Simulation summary

Q: What does SevenNet-0 (machine-learned potential) give for Hg4SeTe2S [Aem2] (-1.5% biaxial strain in the (001) plane)?
A: The atomic volume is 32.6 Å³/atom.

Task: estimate the PBE+D3(BJ) result for WSSe [P-6m2] (P-6m2 order with 5% unlike pairs).
Answer: relative energy E_rel (reference: P3m1 ordering) 1.230 meV per atom

Q: What does PBEsol give for ZnRuP2 [R3m] (lattice parameters set to CdRuP2 values)?
A: The density of electronic states g(E) within roughly 0.2 eV on either side of the Fermi level is 0.765 states/eV per atom and the average vF is 3.603 10⁵ m/s.

As measured, unstrained InP (sphalerite, F-43m) has a band gap of 1.35 eV (at Γ).
Task: estimate the PBE result for zinc-blende indium phosphide ((001) in-plane biaxial strain of +2.4%, no out-of-plane cell relaxation).
Answer: computed bandgap 0.33 eV

Q: What does r2SCAN give for Cd2HgTe3 [I-4m2] (-1.6% (001) biaxial strain)?
A: The lowest zone-center optical phonon frequency (negative if imaginary) is 22.54 cm⁻¹.

Q: What does PET-OMat-S (machine-learned potential) give for Ge3C [P63mc]?
A: The lowest zone-center optical phonon frequency (negative if imaginary) is 55.76 cm⁻¹.

Task: estimate the PBEsol result for W4CrN5 [I4/m] (at 3 GPa).
Answer: density of electronic states g(E) within roughly 0.2 eV on either side of the Fermi level 0.302 states/eV per atom, spin polarisation of the electronic states near the Fermi level 21.38 % and largest atomic spin magnetic moment 2.763 μ_B

Q: What does HSE06@PBE give for Hf2GeSiO8 [I-4]?
A: The computed lowest direct band-gap energy E_dir is 6.538 eV.